DFT results

We ran revPBE on the Y-Co-Ni compound YCo₄Ni [Cmmm] (remark: doubtful: it includes the strain energy of another functional's geometry) and found that its energy of mixing ΔE_mix (reference states: YNi₅ and YCo₅, both in space group P6/mmm) is 4.973 meV per atom.